Computed values

| formula | space group | system | functional | remark | result |
|---|---|---|---|---|---|
| bare Ni(111) | - | ordered monolayer of the phosphonic acid C11H23O3P (R-PO(OH)2 → RPO3H* + ½ H2, R = undec-10-enyl) | BEEF-vdW on rev-vdW-DF2 geometries | this kind of calculation missed its lab check | optimal packing density among 3.21, 3.85 and 4.81 (lowest energy per molecule) 4.81 molecules/nm² |
| zirconium disilicide | Cmcm | freestanding 3.22 nm (010) film, [001] transport at 300 K, 21 atomic layers, two Si-terminated surfaces with an as-cut outer Si–Zr interlayer distance of 2.14 Å | DFT-r2SCAN | not checked against measurements | ballistic electrical conductance per unit width with a rigid -0.2 eV shift of the Fermi level 17.3 G₀/nm; ballistic electrical conductance per unit width with a rigid -0.1 eV shift of the Fermi level 17.0 G₀/nm; ballistic electrical conductance per unit width with a rigid +0.1 eV shift of the Fermi level 16.9 G₀/nm; ballistic electrical conductance per unit width with a rigid +0.2 eV shift of the Fermi level 17.4 G₀/nm |